Simulation summary

1. zircon-type O4SiZr, interstitial hydrogen next to a lanthanum substitutional on zirconium, ground-state structure at each charge state q: HSE06 (remark: the pair may not be bound; not checked against measurements) transition level ε(2-/0) measured from the VBM 5.00 eV, dε(0/-2)/dP, referenced to the VBM 5 meV/GPa, pressure derivative of the (0/-2) level depth below the conduction-band minimum 23 meV/GPa